First-principles data

When beryllium nitride [P6_3/mmc] is calculated with r2SCAN, the directional harmonic mean hole mass ⟨1/m_h*⟩⁻¹ is 0.775 m0.
When KLaZr2O6 [Amm2] is calculated with r2SCAN, the directional harmonic mean hole mass ⟨1/m_h*⟩⁻¹ is 1.423 m0.
When ZrPdSi [Pnma] is calculated with HSE06 (remark: doubtful: it includes the strain energy of another functional's geometry), the ΔH_f is -1.16 eV atom⁻¹.
When KPtH3 [P6_3/mmc] is calculated with HSE06, the ΔH_f is -0.28 eV atom⁻¹.
When TaAs2SbO10 [Fmm2] (at 8 GPa) is calculated with PBEsol, the theoretical energy band gap is 0.20 eV.
When YZn3Al2 [Cmmm] is calculated with r2SCAN, the average DOS within approximately ±0.2 eV of the Fermi level is 0.427 states/eV per atom.
When Ti2Nb2IrCu [P4/mmm] (on the lattice of Zr2Ti2IrCu) is calculated with AM05, the average DOS within approximately ±0.2 eV of the Fermi level is 1.161 states/eV per atom.
We ran r2SCAN on VCoSi [R-3m] and found that its unit-cell edge length a is 3.747 Å, its c-axis lattice parameter is 19.69 Å, its density is 5.742 g cm⁻³ and its average nearest-neighbor distance is 2.335 Å.
We ran HSE06 on Cd2SnS3 [Immm] (on the lattice of Pb2SnS3) and found that its theoretical E_g^dir is 1.917 eV.
When wurtzite mercuric sulfide is calculated with PBEsol, the Hill-averaged shear modulus G_H is 15.40 GPa, the isotropic Young's modulus in the Voigt–Reuss–Hill (VRH) scheme is 42.54 GPa, the C11 is 81.86 GPa, the C12 is 52.77 GPa, the C13 is 43.89 GPa and the C33 is 91.59 GPa.
When BeHg4Se3S2 [Imm2] is calculated with PBEsol (remark: without LO-TO splitting), the highest optical phonon frequency at Γ is 454 cm⁻¹.
We ran r2SCAN on Li6PO5Cl [F-43m] and found that its cell volume per atom is 10.6 A^3/atom.
We ran PBEsol on NbMoCu3Al3 [Pmm2] (-1.2% uniaxial strain along [001]) and found that its average DOS within approximately ±0.2 eV of the Fermi level is 0.567 states/eV per atom.
We ran r2SCAN+rVV10 on C7H6N4Se [P-1] and found that its directional harmonic mean hole mass ⟨1/m_h*⟩⁻¹ is 2.275 m0.
We ran MEAM (force field) on Fe2CoNi5 [Pmmm] (+1.2% uniaxial strain along [001]) and found that its E(ε) − E(0) is 0.945 meV per atom and its uniaxial stress (tension positive) is 2.259 GPa.
When ordered Na0.5Li0.5VSe1.5S0.5 [C2/m] (-1.5% biaxial strain in the (001) plane) is calculated with PBEsol (remark: doubtful: the gap is so narrow that the bands may be inverted), the directional harmonic mean hole mass ⟨1/m_h*⟩⁻¹ is 1.151 m0.
We ran PBEsol on Eu2HgSeTe2 [I4/mmm] and found that its net spin moment is 2.23 μ_B/atom.
When ordered GeTe0.5Se0.5 [P4/mmm] (+0.5% uniaxial strain along [110]) is calculated with rev-vdW-DF2, the E(ε) − E(0) is 0.273 meV per atom and the uniaxial stress (tension positive) is 0.792 GPa.
We ran HSE12s+SOC on SrAg4Ge3 [P4/mmm] and found that its cell volume per atom is 21.0 A^3/atom.
We ran WC on HfCu2 [I4/mmm] (on the lattice of HfAu2) and found that its average DOS within approximately ±0.2 eV of the Fermi level is 0.610 states/eV per atom and its mean magnitude of the group velocity on the Fermi surface is 2.671 10⁵ m/s.
When RbBaCl3 [P4/mbm] is calculated with HSE06, the electron effective mass is 0.47 m0.
We ran PBEsol on ordered Mg1.5Hg0.5Ag [P4/mmm] and found that its average DOS within approximately ±0.2 eV of the Fermi level is 0.295 states/eV per atom.
We ran PET-MAD-S 1.6 (machine-learned potential) on In8NAs7 [R3] (+4.5% shear strain between [1-100] and [0001]) and found that its E(ε) − E(0) is 4.308 meV per atom and its τ is 1.267 GPa.
We ran r2SCAN on InGaAlN3 [I4mm] and found that its directional harmonic mean hole mass ⟨1/m_h*⟩⁻¹ is 0.703 m0.